Simulation summary

Fe2NiSn [P4/mmm] (constrained to the Ir2NiSn lattice) was studied in HSE06 (remark: without LO-TO splitting), where its top zone-centre optical mode equals 263 1/cm.